{"formula": "Si: the Si(001) surface with 1 Cl and 2 Ge added, structure a2a3e2", "xc": "PBEsol", "energy from the start [eV]": -0.33}
{"formula": "HfO2: polar orthorhombic HfO2 with 1 O and 2 Ti added, and 2 Hf removed, in charge state −2, structure 9d5b8e", "xc": "PBEsol", "energy from the start [eV]": -0.21}
{"formula": "Al2O3: the α-Al2O3(0001) surface with 2 Al and 2 F added, and 1 O removed, structure ba6846", "xc": "PBEsol", "energy from the start [eV]": -0.44}